According to the study of doping limits (r2SCAN+rVV10, against HSE06's band edges), KSnP [P6$_{3}$mc] has a p-type doping limit above the VBM of -0.78 eV and a depth of the n-type pinning level below the bottom of the conduction band of 0.08 eV.
According to BEEF-vdW, Ti$_{3}$Os$_{5}$Ge$_{2}$ [R$\bar{3}$m] has a cell volume per atom of 14.5 Å3/atom.
According to r2SCAN+rVV10, a neutral N vacancy defect (VN) in TlCa<sub>4</sub>N [Cmcm] has a net magnetic moment of the vacancy supercell relative to the pristine supercell of -2.87 μ_B.
At the r2SCAN level, ThOs$_{2}$P$_{2}$ [Pnma] shows a formation energy from the elements of -0.90 eV per atom.